According to r2SCAN, Zr₄Ni₂S [C2/m] has an E_form of -0.76 eV per atom. At the r2SCAN level, La₄InSi [P2₁/m] shows a La–Si nearest-neighbor distance of 2.99 Å and a La–In nearest-neighbor distance of 3.34 Å. At the r2SCAN shifted to the HSE06 gap level, NaYbP₂O₇ [P2₁/c] shows a long-wavelength refractive index of 1.52, an electronic contribution to the dielectric constant of 2.32, an index of refraction at 589 nm of 1.53, a zero-frequency electronic birefringence Δn(0) of 0.010, a Δn at 589 nm of 0.011 and a V-number of 88. At the r2SCAN level, La₂Ni₅Si₃ [Ibam] shows a n(Si 3p) per atom summed over filled states of 3.0 and a normalized first moment of the occupied Si 3p projected density of states about E_F of -3.34 eV.